Simulation summary

r2SCAN+D3(BJ) run on CdAl2SnO6 [R3, No. 146], neutral tin-site vacancy (VSn), cell size N_atoms = 40 finished: net spin moment of the cell = 4 μB, largest spin moment on one atom = 0.640 μB